IrPt (P4/nmm) | DFT-r2SCAN | unscreened plasma energy of free electrons: 7.59 eV | least unscreened plasma energy over polarisations: 6.65 eV | plasmonic quality −ε1/ε2 at 633 nm: 0.98 | sunlight absorbed by an opaque piece: 19 % | daylight through a 10 nm film: 12 % | width of hyperbolic range: 0.00 eV
CaPd2Ga (P63/mmc) | DFT-r2SCAN | unscreened plasma energy of free electrons: 6.09 eV | least unscreened plasma energy over polarisations: 4.70 eV | lowest plasmon: 10.94 eV | plasmonic quality −ε1/ε2 at 633 nm: 0.95 | sunlight absorbed by an opaque piece: 31 % | daylight through a 10 nm film: 47 %
PrPtGa (Pnma) | DFT-r2SCAN | unscreened plasma energy of free electrons: 3.52 eV | least unscreened plasma energy over polarisations: 2.92 eV | lowest plasmon: 13.88 eV | plasmonic quality −ε1/ε2 at 633 nm: 0.24 | sunlight absorbed by an opaque piece: 39 % | daylight through a 10 nm film: 33 %
Sr2Ni3PtSb4 (P-4m2) | DFT-r2SCAN | unscreened plasma energy of free electrons: 4.04 eV | least unscreened plasma energy over polarisations: 2.91 eV | lowest plasmon: 14.16 eV | plasmonic quality −ε1/ε2 at 633 nm: 0.28 | sunlight absorbed by an opaque piece: 44 % | daylight through a 10 nm film: 44 %
Ti4MoPd (P4/mmm) | DFT-r2SCAN | unscreened plasma energy of free electrons: 4.14 eV | least unscreened plasma energy over polarisations: 2.86 eV | lowest plasmon: 11.57 eV | plasmonic quality −ε1/ε2 at 633 nm: 0.17 | sunlight absorbed by an opaque piece: 36 % | daylight through a 10 nm film: 19 %
Sc2InB2 (Cmmm) | DFT-r2SCAN | unscreened plasma energy of free electrons: 4.17 eV | least unscreened plasma energy over polarisations: 3.41 eV | lowest plasmon: 16.17 eV | sunlight absorbed by an opaque piece: 49 % | daylight through a 10 nm film: 34 % | width of hyperbolic range: 0.00 eV
Ni7GaGe2 (I4/mmm) | DFT-r2SCAN | unscreened plasma energy of free electrons: 3.57 eV | least unscreened plasma energy over polarisations: 3.35 eV | lowest plasmon: 16.51 eV | plasmonic quality −ε1/ε2 at 633 nm: 0.53 | sunlight absorbed by an opaque piece: 36 % | daylight through a 10 nm film: 30 %
CaPd3Al2 (P6/mmm) | DFT-r2SCAN | unscreened plasma energy of free electrons: 5.26 eV | least unscreened plasma energy over polarisations: 2.66 eV | lowest plasmon: 10.64 eV | plasmonic quality −ε1/ε2 at 633 nm: 1.3 | sunlight absorbed by an opaque piece: 31 % | daylight through a 10 nm film: 41 %